Simulation summary

- Pca21-phase ZrO$_{2}$ doped with 3.12% La and 3.12% Ga (cation-site basis) and containing 1.56% compensating O vacancies (O-site basis), stress-free, one quasi-random Zr30LaGaO63 cell, uniform polarization reversal with oxygen crossing the cation planes, through Pbcm: GGA-PBEsol (remark: not checked against measurements) ferroelectric switching barrier 123.3 meV per formula unit, relative energy of the reversed state (initial state = 0, dopants not redistributed) -2.1 meV per formula unit, spontaneous polarisation along c, taken as half the switched charge 66.4 μC/cm2
- polar o-Hf$_{0.5}$Zr$_{0.5}$O$_{2}$ co-doped on the cation sublattice with In (3.12%) and Ta (3.12%), stress-free, one quasi-random Hf15Zr15InTaO64 cell, uniform polarization reversal with oxygen crossing the cation planes, through Pbcm: HSE06 on r2SCAN+rVV10 geometries (remark: not checked against measurements) ferroelectric switching barrier 180.2 meV per formula unit
- Sc-doped wurtzite GaN with Sc on 33.3% of cation sites, (0001) film at +3% biaxial strain, one quasi-random Ga32Sc16N48 cell, uniform polarization reversal through the layered hexagonal structure: r2SCAN+rVV10 (remark: not checked against measurements) ferroelectric switching barrier 174.6 meV per formula unit, relative energy of the reversed state (initial state = 0, dopants not redistributed) 0.8 meV per formula unit
- polar Pca2₁ phase of ZrO$_{2}$ with 12.5 cat.% Al and compensating vacancies on 3.12% of O sites, stress-free, one quasi-random Zr28Al4O62 cell, uniform polarization reversal with oxygen crossing the cation planes, through Pbcm: LDA (remark: not checked against measurements; the polar phase is strongly distorted) ferroelectric switching barrier 148.2 meV per formula unit, relative energy of the reversed state (initial state = 0, dopants not redistributed) 25.7 meV per formula unit, spontaneous polarisation along c, taken as half the switched charge 79.2 μC/cm2
- polar Pca2₁ phase of HfO$_{2}$ with 3.12 cat.% Sr and compensating vacancies on 1.56% of O sites, (001) film at -3% biaxial strain, one quasi-random Hf31SrO63 cell, uniform polarization reversal with oxygen crossing the cation planes, through Pbcm: GGA-PBEsol (remark: not checked against measurements) ferroelectric switching barrier 122.4 meV per formula unit, relative energy of the reversed state (initial state = 0, dopants not redistributed) -0.2 meV per formula unit, spontaneous polarisation along c, taken as half the switched charge 64.1 μC/cm2
- wurtzite AlN with Ca on 8.33% of the cation sites and Si on 8.33% of the cation sites, (0001) film at -1% biaxial strain, one quasi-random Al40Ca4Si4N48 cell, uniform polarization reversal through the layered hexagonal structure: LDA (remark: not checked against measurements) ferroelectric switching barrier 508.9 meV per formula unit, relative energy of the reversed state (initial state = 0, dopants not redistributed) 1.5 meV per formula unit, spontaneous polarisation along c, taken as half the switched charge 138.8 μC/cm2
- Ga-doped wurtzite Al$_{0.67}$Sc$_{0.33}$N with Ga on 33.3% of cation sites, stress-free, one quasi-random Sc16Al16Ga16N48 cell, lowest unconstrained path found for polarization reversal in 48 formula units: HSE06 on r2SCAN+rVV10 geometries (remark: not checked against measurements) ferroelectric switching barrier 69.1 meV per formula unit
- polar orthorhombic (Pca21) HfO2 with Ba on 3.12% of the cation sites and compensating vacancies on 1.56% of the O sites, (001) film at 0% biaxial strain, one quasi-random Hf31BaO63 cell, uniform polarization reversal through the tetragonal structure: r²SCAN (remark: not checked against measurements; the tetragonal structure is distorted) ferroelectric switching barrier 73.4 meV per formula unit, relative energy of the reversed state (initial state = 0, dopants not redistributed) 50.3 meV per formula unit, spontaneous polarisation along c, taken as half the switched charge 46.7 μC/cm2
- polar orthorhombic (Pca21) ZrO2 with Gd on 12.5% of the cation sites and Nb on 12.5% of the cation sites, stress-free, one quasi-random Zr24Gd4Nb4O64 cell, uniform polarization reversal through the tetragonal structure: GGA-PBEsol (remark: not checked against measurements) ferroelectric switching barrier 20.7 meV per formula unit, relative energy of the reversed state (initial state = 0, dopants not redistributed) -3.2 meV per formula unit, spontaneous polarisation along c, taken as half the switched charge 52.6 μC/cm2
- Gd-doped wurtzite GaN with Gd on 8.33% of cation sites, (0001) film at -3% biaxial strain, one quasi-random Ga44Gd4N48 cell, uniform polarization reversal through the layered hexagonal structure: LDA (remark: not checked against measurements) ferroelectric switching barrier 602.1 meV per formula unit, relative energy of the reversed state (initial state = 0, dopants not redistributed) 0.3 meV per formula unit
- polar Pca2₁ phase of Hf$_{0.5}$Zr$_{0.5}$O$_{2}$ with 3.12 cat.% Ca and compensating vacancies on 1.56% of O sites, (111) film at -2% biaxial strain, one quasi-random Zr16Hf15CaO63 cell, uniform polarization reversal through the tetragonal structure: r²SCAN (remark: not checked against measurements; the tetragonal structure is distorted) ferroelectric switching barrier 46.4 meV per formula unit, relative energy of the reversed state (initial state = 0, dopants not redistributed) 24.0 meV per formula unit, spontaneous polarisation along c, taken as half the switched charge 50.3 μC/cm2
- polar orthorhombic (Pca21) Hf0.5Zr0.5O2 with Sr on 3.12% of the cation sites and compensating vacancies on 1.56% of the O sites, stress-free, one quasi-random Zr16Hf15SrO63 cell, uniform polarization reversal with the polar and spacer layers swapping roles: HSE06 on r2SCAN+rVV10 geometries (remark: not checked against measurements) ferroelectric switching barrier 53.2 meV per formula unit